DFT results

At the a learned potential, on a structure that the potential relaxed and DFT didn't level, V2FeSi2 (space group Immm, orthorhombic) shows a volume by a learned potential, on a structure that it relaxed and DFT didn't of 12.66 Å³ per atom, a formation energy by a learned potential, on a structure that it relaxed and DFT didn't of -0.337 eV per atom and an energy above rivals by a learned potential, on a structure that it relaxed and DFT didn't of 157 meV per atom.
According to HSE06, beta-BBO has a formation energy of -2.8 eV/atom.
At the PBE level, SrYMnH6 (space group P4/nmm) shows a density of 4.26 g/cm³, an energy above competing phases of -44 meV/atom and a cohesive energy of 3.12 eV/atom.
At the r2SCAN level, V2F5 (space group C2/c, monoclinic) shows a magnetic moment of 0.7 μB/atom.